DFT results

compound, case, functional, remark, result
"hydroxylated monoclinic ZrO2(-111), with 4.5 bridging OH per nm²", "reaction [C4H8O]H* + MoO2Cl2 → [C4H8O]MoO2Cl* + HCl at a full inhibitor layer of butanal (bound by butanal + H* → C4H9O*; 3.0 per nm²), 1.33 nm² cell, gas at 10 Pa", transition-state theory on HSE06-D3(BJ)//r2SCAN+rVV10, not checked against measurements; with estimated vibrations, "log10 of the net rate per site in s⁻¹ at 250 °C, for this reaction in the absence of competing ones 4.2; log10 of the net rate per site in s⁻¹ at 400 °C, for this reaction in the absence of competing ones 4.2; log10 of the net rate per site in s⁻¹ at 550 °C, for this reaction in the absence of competing ones 4.1"
adsorption of AlCl3 on Ta-terminated θ-TaN(0001) (bare), "undissociated, 1.12 molecules/nm²", r2SCAN+rVV10, "this method missed its lab check; the surface is metastable, as it has a lower form; at best metastable, as a reacted form is lower in r2SCAN+rVV10", E_ads (vs. ½ Al2Cl6) -2.22 eV